Simulation summary

Formula  Symmetry  lab value  Theory  Result
trigonal AsGa3NP  P3m1  -  DFT-PBE  elastic constant C33 180.9 GPa; elastic constant C44 42.46 GPa
tetragonal N2NaYZn  I4mm  -  DFT-PBE  elastic constant C33 253.6 GPa; elastic constant C44 25.30 GPa
Hf3TiCN3  P4mm  -  DFT-PBE  elastic constant C33 531.6 GPa; elastic constant C44 147.3 GPa; VRH Poisson's ratio 0.223; longitudinal wave velocity of the polycrystalline aggregate 6.474 km s⁻¹; polycrystalline transverse sound velocity 3.865 km s⁻¹; θ_D from elastic constants 564.7 K
chalcopyrite CdSnP2  I-42d  Debye temperature = 264 K (chalcopyrite)  r2SCAN+D3(BJ)  elastic constant C33 92.80 GPa; elastic constant C44 43.46 GPa; VRH Poisson's ratio 0.298; longitudinal wave velocity of the polycrystalline aggregate 4.763 km s⁻¹; polycrystalline transverse sound velocity 2.556 km s⁻¹; θ_D from elastic constants 290.1 K
tetragonal AlGaSe4Zn  I-4  -  DFT-PBE  elastic constant C33 60.93 GPa; elastic constant C44 32.50 GPa; highest zone-center phonon frequency of the computed cell 351.5 1/cm; energy relative to the composition-weighted average of ZnAl2Se4 and ZnGa2Se4 in their I-4 forms 1.341 meV atom⁻¹; VRH Poisson's ratio 0.237; longitudinal wave velocity of the polycrystalline aggregate 3.898 km s⁻¹
rhombohedral BiNaO6Sn2  R3  -  DFT-PBEsol  elastic constant C33 176.1 GPa; elastic constant C44 66.00 GPa; highest zone-center phonon frequency of the computed cell 698.4 1/cm; VRH Poisson's ratio 0.283; longitudinal wave velocity of the polycrystalline aggregate 5.402 km s⁻¹; polycrystalline transverse sound velocity 2.972 km s⁻¹
trigonal CNbTa  P3m1  -  DFT-PBEsol  elastic constant C33 482.9 GPa; elastic constant C44 102.9 GPa
rhombohedral O3S3Sc4  R32  -  DFT-PBE  elastic constant C33 166.9 GPa; elastic constant C44 50.83 GPa; VRH Poisson's ratio 0.320; longitudinal wave velocity of the polycrystalline aggregate 7.282 km s⁻¹; polycrystalline transverse sound velocity 3.744 km s⁻¹; θ_D from elastic constants 494.4 K
SnGe4C  P3m1  -  DFT-PBE  elastic constant C33 146.3 GPa; elastic constant C44 35.48 GPa
tetragonal ordered Hf0.5Ti0.5N  P4/nmm  -  DFT-PBE  elastic constant C33 513.9 GPa; elastic constant C44 131.1 GPa; VRH Poisson's ratio 0.239; longitudinal wave velocity of the polycrystalline aggregate 6.962 km s⁻¹; polycrystalline transverse sound velocity 4.080 km s⁻¹; θ_D from elastic constants 609.5 K
rhombohedral BiSbSeTe2  R3m  -  optB88-vdW  elastic constant C33 33.51 GPa; elastic constant C44 18.13 GPa
trigonal GaIn2SeTe2  P3m1  -  DFT-PBEsol  elastic constant C33 67.35 GPa; elastic constant C44 21.68 GPa
tetragonal BiNaY  I4/mmm  -  DFT-PBE  elastic constant C33 61.75 GPa; elastic constant C44 20.64 GPa
ScTaPd2Sn2  R3m  -  DFT-PBE  elastic constant C33 197.8 GPa; elastic constant C44 49.44 GPa; VRH Poisson's ratio 0.305; longitudinal wave velocity of the polycrystalline aggregate 4.609 km s⁻¹; polycrystalline transverse sound velocity 2.441 km s⁻¹; θ_D from elastic constants 294.9 K
hexagonal B4ReV  P-6m2  -  DFT-PBEsol  elastic constant C33 871.2 GPa; elastic constant C44 270.6 GPa
ThRu2Ge2  I4/mmm  -  DFT-PBEsol  elastic constant C33 260.9 GPa; elastic constant C44 75.78 GPa; VRH Poisson's ratio 0.306; longitudinal wave velocity of the polycrystalline aggregate 4.995 km s⁻¹; polycrystalline transverse sound velocity 2.642 km s⁻¹; θ_D from elastic constants 336.4 K
tetragonal H4Li2Pd  I4/mmm  -  DFT-PBE  elastic constant C33 66.82 GPa; elastic constant C44 2.97 GPa; VRH Poisson's ratio 0.336
VMoC  I-4m2  -  DFT-PBEsol  elastic constant C33 268.6 GPa; elastic constant C44 121.3 GPa
trigonal CHfN2Ti2  P-3m1  -  DFT-PBEsol  elastic constant C33 488.7 GPa; elastic constant C44 207.4 GPa; VRH Poisson's ratio 0.214; longitudinal wave velocity of the polycrystalline aggregate 7.827 km s⁻¹; polycrystalline transverse sound velocity 4.721 km s⁻¹; θ_D from elastic constants 714.9 K
tetragonal Al2CuNi  P4/mmm  -  DFT-PBEsol  elastic constant C33 190.0 GPa; elastic constant C44 117.6 GPa
In4P2AsSb  R3m  -  DFT-PBE  elastic constant C33 95.03 GPa; elastic constant C44 21.91 GPa; VRH Poisson's ratio 0.287; Vickers hardness predicted by an empirical model 3.658 GPa
rhombohedral AlIn2O6Sc  R3  -  DFT-PBEsol  elastic constant C33 250.0 GPa; elastic constant C44 75.07 GPa; highest zone-center phonon frequency of the computed cell 631.0 1/cm; VRH Poisson's ratio 0.316; longitudinal wave velocity of the polycrystalline aggregate 7.026 km s⁻¹; polycrystalline transverse sound velocity 3.643 km s⁻¹
InAlS3  R32  -  DFT (LDA)  elastic constant C33 150.6 GPa; elastic constant C44 33.14 GPa; highest zone-center phonon frequency of the computed cell 378.8 1/cm; VRH Poisson's ratio 0.323; longitudinal wave velocity of the polycrystalline aggregate 5.953 km s⁻¹; polycrystalline transverse sound velocity 3.046 km s⁻¹
Zr2TiSiO8  I-4m2  -  DFT-PBE  elastic constant C33 398.9 GPa; elastic constant C44 53.76 GPa; highest zone-center phonon frequency of the computed cell 918.9 1/cm; VRH Poisson's ratio 0.337; longitudinal wave velocity of the polycrystalline aggregate 8.028 km s⁻¹; polycrystalline transverse sound velocity 3.985 km s⁻¹